Calculated properties

Formula; Space group; System; Method; Remark; Result
rearranged form of α-cristobalite SiO2(101) with NH2; -; recoil ejection of Si(NH2) from the surface, kick along the outward normal to the group Si(NH2) as a whole, which has 3 Si-O bonds to the surface and whose Si lies 2.35 Å below the highest atom, 1.63 nm² cell at 0 K, one trajectory after a recoil of 25.7 eV; r²SCAN molecular dynamics; -; "magnetic moment within the Si(NH2)'s atomic spheres (at 5.1 fs) 0.00 μB; magnetic moment within the Si(NH2)'s atomic spheres (at 10.35 fs) 0.00 μB; magnetic moment within the Si(NH2)'s atomic spheres (at 16.9 fs) 0.27 μB; magnetic moment within the Si(NH2)'s atomic spheres (at 24.75 fs) 0.23 μB; magnetic moment within the Si(NH2)'s atomic spheres (at 33.48 fs) 0.08 μB; magnetic moment within the Si(NH2)'s atomic spheres (at 43.61 fs) 0.00 μB"
an extra Ir atom in amorphous GeS2; -; mean over cells' lowest sites; PBEsol on r²SCAN geometries; "not checked against measurements; a learned potential made the glass; the guest binds to a flaw of the glass in some cells"; "transition level above valence band (+1/0) 0.35 eV; transition level above valence band (0/-1) 0.49 eV"
initially bare cubic TaN(100), then modified (N replaced by O: 5.2 per nm²); -; recoil ejection of N from the surface, single trajectory, N bonded to 4 Ta atoms of the slab and 2.38 Å lower than the highest atom, given 11.41 eV of kinetic energy along the outward normal, 0.77 nm² supercell, T = 0 K; r²SCAN molecular dynamics; -; "rise of the N (at 54.76 fs) 3.51 Å; rise of the N (at 70.9 fs) 4.05 Å; rise of the N (at 85.61 fs) 4.52 Å; rise of the N (at 102.33 fs) 5.05 Å"
3C-silicon carbide; F-43m, No. 216; lithium-for-carbon substitution (Li_C), 1 × 10²⁰ defects per cm³ in the +1 charge state, 2 unpaired spins each, lithium displaced to an interstitial-like position next to its vacated site, excluding scattering by free carriers; PBEsol (partly with r²SCAN force constants) + T-matrix and Boltzmann transport; "the same calculation in r2SCAN missed its lab check on dopants that give free carriers; the defect's scattering is probably a little low; leaves out scattering by the defect's spin or reorientation; from a small supercell, whose images affect the defect strongly; rough, as an atom is too loosely held to be harmonic; sensitive to a small gap between the defect's levels"; "mean phonon-defect scattering rate from the force-constant change alone (2 THz) 28 ns⁻¹; mean phonon-defect scattering rate from the force-constant change alone (3 THz) 67 ns⁻¹; mean phonon-defect scattering rate from the force-constant change alone (4 THz) 280 ns⁻¹; mean phonon-defect scattering rate from the force-constant change alone (6 THz) 170 ns⁻¹; mean phonon-defect scattering rate from the force-constant change alone (8 THz) 150 ns⁻¹; mean phonon-defect scattering rate from the force-constant change alone (12 THz) 170 ns⁻¹"
surface-hydroxylated m-HfO₂(-111) (2.3 OH_t and 2.3 OH_br per nm²); -; "N atom (in C9H23HfN3; bonded to 2 C and Hf) of the adsorbed product of the step O-Hf(NEtMe)3* + O → O-Hf(NEtMe)2(NMeCHMe)* + OH (earlier: Hf(NEtMe)4 binds at O-H and loses NEtMe as HNEtMe), adsorbate coverage of 0.76 per nm²"; HSE06 ΔSCF on r²SCAN+rVV10 geometries; "not checked against measurements; the product may have lower forms"; core-level N 1s binding-energy shift (relative to N bonded to 2 C and Hf in gaseous Hf(NEtMe)4) 0.21 eV
zinc(II) selenide; -; selenium on the zinc site (Se_Zn), spin-polarized, total moment 1 μB at charge state +1 and 0 μB at charge state 0; DD-r²SCAN; "other motions may carry the capture; such barriers missed their lab check, and real ones can be far lower"; Marcus capture barrier (hole capture at charge 0) 0.03 eV
a 6-atom Sn cluster on monolayer WS2; -; lowest form found, unreacted with the surface; r²SCAN+rVV10; this method missed its lab check; "binding energy per atom against isolated adatoms (positive if bound) 1.77 eV; energy to detach one atom as an isolated adatom 2.54 eV; binding energy per atom against free atoms (positive if bound) 2.79 eV; energy to split into adsorbed clusters of 4 and 2 atoms 3.09 eV; energy to split into adsorbed clusters of 3 and 3 atoms 3.53 eV"
nickel monoaluminide; Pm-3m, No. 221; chromium-for-nickel substitution (Cr_Ni); optB86b-vdW on r²SCAN geometries; not checked against measurements; solution energy (against bulk Cr and bulk Ni) 1.83 eV